Calculated properties

| formula | system | functional | volume [Å3/atom] |
|---|---|---|---|
| rock-salt chromium monocarbide | (110)-plane biaxial strain: -0.8% | PBEsol | 8.1 |